Calculated properties

In2GaAlN4 [P3m1, #156], (11-20) surface, 8.4 Å thick by DFT-PBE -> surface energy per unit area 1.22 J/m²
ε-FeSi [P2_13, #198], (0 0 1) surface, 8.8 Å thick by LAK (remark: doubtful: it includes the strain energy of another functional's geometry) -> surface energy per unit area 2.64 J/m²
Sn3CGe2 [P3m1, #156], (11-20) surface, 8.1 Å thick by PET-OMat-S (machine-learned potential) -> surface energy per unit area 0.45 J/m²
Ga3As2Bi [I-4m2, #119], (1 0 0) surface, 8.5 Å thick by DFT-PBE -> surface energy per unit area 0.41 J/m²
ZnSnPAs [R3m, #160], (11-20) surface, 4.1 Å thick by PET-OMAD-S (machine-learned potential) -> surface energy per unit area 0.54 J/m²
ramsdellite MnO2 [Pnma, #62], (0 0 1) surface, 4.6 Å thick by PET-OMat-S (machine-learned potential) (remark: not the ground state) -> surface energy per unit area 0.65 J/m²
Cd2SnO4 [Pbam, #55], (0 1 0) surface, 5.0 Å thick by DFT (LDA) (remark: doubtful: it includes the strain energy of another functional's geometry) -> surface energy per unit area 1.10 J/m²
Mg2Cu [Fddd, #70], (0 1 0) surface, 6.7 Å thick by DFT-PBEsol -> surface energy per unit area 1.11 J/m²
SnGeO4 [P2_1/c, #14], (0 0 1) surface, 10.2 Å thick by DFT-PBE -> surface energy per unit area 1.24 J/m²
Cu, (1 1 1) surface, 16.5 Å thick by MEAM (force field) -> surface energy per unit area 1.17 J/m² [experimental value: Cu (Fm-3m): mean surface energy 1.72 J/m² (at melting point)]
Sn3Ge3SeS2Te3 [Cm, #8], (0 1 0) surface, 12.4 Å thick by revPBE (remark: doubtful: it includes the strain energy of another functional's geometry) -> surface energy per unit area 0.15 J/m²
L12 PdPt3, (1 1 1) surface, 11.4 Å thick by MACE-MPA-0 (machine-learned potential) -> surface energy per unit area 1.63 J/m²
YIn2GaN4 [Cm, #8], (0 1 0) surface, 7.1 Å thick by SevenNet-l3i5 (machine-learned potential) -> surface energy per unit area 1.01 J/m²
NiFe [C2/m, #12], (1 0 0) surface, 12.3 Å thick by DFT-PBE -> surface energy per unit area 2.03 J/m²
Ag, (1 1 1) surface, 4.8 Å thick by r2SCAN+rVV10 (remark: doubtful: it includes the strain energy of another functional's geometry) -> surface energy per unit area 1.15 J/m² [experimental value: Ag (Fm-3m): mean surface energy 1.14 J/m² (crystal-vapour)]
Ba2TiNbS6 [P-3m1, #164], (10-10) surface, 11.7 Å thick by MACE-MPA-0 (machine-learned potential) -> surface energy per unit area 0.25 J/m²
Pb3STe2 [P-3m1, #164], (10-10) surface, 7.8 Å thick by DFT-PBEsol (remark: doubtful: it includes the strain energy of another functional's geometry) -> surface energy per unit area 0.42 J/m²
delafossite PtCoO2, (11-20) surface, 5.6 Å thick by DFT-PBEsol -> surface energy per unit area 1.91 J/m²
HInO2 [Pmn21], (100) surface, 6.7 Å film by r2SCAN+rVV10 -> surface energy per unit area 1.48 J/m²
cinnabar HgTe [P3121], (10-10) surface, 13.7 Å film by DFT-PBE -> surface energy per unit area 0.14 J/m²
white tin (Sn), (0 0 1) surface, 6.3 Å thick by DFT (LDA) (remark: doubtful: it includes the strain energy of another functional's geometry) -> surface energy per unit area 0.45 J/m² [experimental value: Sn (I41/amd): mean surface energy 0.68 J/m² (at the melting point)]
beta-Si3N4 [P6_3/m, #176], (0001) surface, 4.4 Å thick by PET-OMat-S (machine-learned potential) -> surface energy per unit area 2.82 J/m² [experimental value: Si3N4 (phase not stated): mean surface energy 1.8 J/m² (powder, clean, not oxidised)]
Mg3ZnO4 [R-3m, #166], (11-20) surface, 4.5 Å thick by DFT-PBEsol -> surface energy per unit area 2.25 J/m²
CoPtNi [Imm2, #44], (0 1 0) surface, 9.1 Å thick by PET-OMat-S (machine-learned potential) -> surface energy per unit area 2.27 J/m²